DFT results

- Pd2Y3 in R-3: GGA-PBEsol net moment 0.0 μB per atom
- Au2GaTi in Fm-3m: GGA-PBE density 12.47 g/cm³, energy above competing phases 79 meV/atom, cohesive energy 3.82 eV/atom, states at Fermi level 0.50 per eV per atom
- BrNO3 in P21/m: r2SCAN+D4 volume 17 Å³ per atom
- LaBeH5 in Imm2: r²SCAN net moment 0.0 μB per atom
- AuC4LiSr in P1: r²SCAN volume 17 Å³ per atom
- CaO6Ta2 in Pmc21, gap: HSE06, wavelength: 589, thickness: 500: r2SCAN with independent particles and HSE06's gap electronic permittivity by independent particles 4.30
- SbY3 in Pm-3m: GGA-PBE volume 28 Å³ per atom
- ordered Hf0.25Ti0.75O2 in P-4m2: HSE net moment 0.0 μB per atom